First-principles data

HSE06 gives ordered BaMg0.75Zn0.25 (P4/mmm) a lowest optical-branch frequency at the BZ center (negative for an imaginary mode) of 38.87 1/cm.